Computed values

Task: estimate the DFT (r2SCAN) result for Ba₂Mn₃As₂O₂ (No. 139).
Answer: states at the Fermi level 0.21 per eV per atom

Task: estimate the DFT (r2SCAN) result for ScTi₂NiCu₂Al₃ (No. 38).
Answer: states at the Fermi level 0.59 per eV per atom

Task: estimate the DFT (r2SCAN) result for LaAg4 (I4/mmm).
Answer: states at the Fermi level 0.40 per eV per atom

Task: estimate the r2SCAN+rVV10 result for CaZnSb₂ (No. 139).
Answer: states at the Fermi level 0.13 per eV per atom

Task: estimate the DFT (r2SCAN) result for LaY2Ni4Ga2 (C2/m).
Answer: states at the Fermi level 0.67 per eV per atom

Q: What does DFT (r2SCAN) give for SrMgIn₂ (No. 123)?
A: The states at the Fermi level is 0.31 per eV per atom.

Task: estimate the DFT (r2SCAN) result for Tl₃Mn₂CrSe₆ (No. 12).
Answer: states at the Fermi level 0.37 per eV per atom

Q: What does DFT (r2SCAN) give for V₄C (No. 141)?
A: The states at the Fermi level is 0.51 per eV per atom.